First-principles data

SnS (stannous sulfide) (space group P2₁/m), neutral S vacancy, in the tin-rich limit, using a cell of 32 atoms by r²SCAN (remark: doubtful: it includes the strain energy of another functional's geometry) -> formation energy 1.21 eV
ScAu4Zn3 (space group P4/mmm), neutral Au vacancy, 32-atom cell, from the pure elements by PET-OMAD-S (machine-learned potential) -> formation energy 0.87 eV
Sn₃Br₂I₄ (space group P3̄m1), neutral I vacancy (site 2 of 2), 36-atom supercell, referenced to the pure elements by HSE06 (remark: doubtful: it includes the strain energy of another functional's geometry) -> formation energy 2.24 eV
Mo₃VS₆Se₂ (space group Pm), neutral Se vacancy (next to 1 Mo and 2 V), 24-atom supercell, referenced to the pure elements by rVV10 -> formation energy 1.90 eV
PdAu₇Ag₄ (space group P1̄), neutral Au vacancy (site 2 of 4), 24-atom supercell, referenced to the pure elements by HSE06 (remark: doubtful: it includes the strain energy of another functional's geometry) -> formation energy 0.88 eV
SrZr₂Pt₂ (space group I4/mmm), neutral Pt vacancy, 25-atom supercell, referenced to the pure elements by r²SCAN+rVV10 -> formation energy 4.95 eV
Ba3CaTe4 (space group P2/c), neutral Ba interstitial, 32-atom cell, from the pure elements by SevenNet-l3i5 (machine-learned potential) -> formation energy -0.01 eV
Ti₇MoCN₃ (space group Cm), neutral Ti vacancy (site 6 of 7), 36-atom supercell, referenced to the pure elements by PBEsol -> formation energy 4.51 eV